Calculated properties

We ran r²SCAN+rVV10 on S/Cu(111) with 9.1 S atoms nm⁻² adsorbed on the originally clean surface (0.66 nm² supercell) (remark: a rebuilt layer, which a real surface needn't reach; from a provisional projection) and found that its mean ICOHP of the intact Cu–Cu back bonds before modification, for surface Cu bonded to 1 S of the added atoms is -0.83 eV and its ⟨ICOHP⟩ of intact Cu–Cu backbonds, after modification, surface Cu with 1 added S is -0.79 eV.